Simulation summary

gas-phase dissociation SbMe2(OSiMe3) → SbMe(OSiMe3) + CH3 by B2GP-PLYP-D3(BJ)//ωB97X-D3(BJ) (remark: not checked against measurements) => energy required to break the bond at T = 0 K 2.47 eV
gas-phase dissociation Fe(CO)4(NMe3) → Fe(CO)4 + NMe3 by B2GP-PLYP-D3(BJ)//ωB97X-D3(BJ) (remark: not checked against measurements; the double hybrid and the other functionals disagree; a ground state's spin is unsure; spin-contaminated) => energy required to break the bond at T = 0 K 2.51 eV
gas-phase dissociation CoEt(CO)4 → CoEt(CO)3 + CO by r2SCAN-D4//ωB97X-D3(BJ) (remark: not checked against measurements) => energy required to break the bond at T = 0 K 1.16 eV
the gas-phase dissociation PtHMe(cod) → PtHMe + cod, cod: 1,5-cyclooctadiene by ωB97M-V//ωB97X-D3(BJ) (remark: not checked against measurements) => energy required to break the bond at T = 0 K 2.59 eV
bond scission in a free Fe(CO)$_3$(PF$_3$) molecule to form Fe(CO)$_3$ and PF$_3$ by r2SCAN-D4//ωB97X-D3(BJ) (remark: not checked against measurements; a ground state's spin is unsure) => energy required to break the bond at T = 0 K 1.54 eV
gas-phase dissociation PtMe3(NH2) → PtMe2(NH2) + CH3 by B2GP-PLYP-D3(BJ)//ωB97X-D3(BJ) (remark: not checked against measurements) => energy required to break the bond at T = 0 K 2.05 eV
gas-phase dissociation Co(C2Me2)(CO)2(NO) → Co(C2Me2)(CO)2 + NO, C2Me2: 2-butyne by ωB97M-V//ωB97X-D3(BJ) (remark: not checked against measurements; spin-contaminated) => energy required to break the bond at T = 0 K 0.83 eV
the gas-phase dissociation Fe(chd)(CO)3 → Fe(chd)(CO)2 + CO, chd: 1,3-cyclohexadiene by ωB97M-V//ωB97X-D3(BJ) (remark: not checked against measurements; a ground state's spin is unsure) => energy required to break the bond at T = 0 K 1.75 eV
gas-phase homolytic dissociation of WOCl$_4$(py) into WOCl$_3$(py) and an Cl atom, py: pyridine by ωB97M-V//ωB97X-D3(BJ) (remark: not checked against measurements) => energy required to break the bond at T = 0 K 2.29 eV
gas-phase dissociation CoCp(CO)(NMe3) → CoCp(CO) + NMe3 by PBE0-D3(BJ)//ωB97X-D3(BJ) (remark: not checked against measurements; the double hybrid and the other functionals disagree; a ground state's spin is unsure) => energy required to break the bond at T = 0 K 0.60 eV
gas-phase dissociation Ti(SiMe3)(OMe)3 → Ti(OMe)3 + SiMe3 by ωB97M-V//ωB97X-D3(BJ) (remark: not checked against measurements) => energy required to break the bond at T = 0 K 1.99 eV
the gas-phase dissociation Se(NEt2)(OH) → Se(NEt2) + OH by CCSD(T)//ωB97X-D3(BJ) (remark: not checked against measurements) => energy required to break the bond at T = 0 K 2.61 eV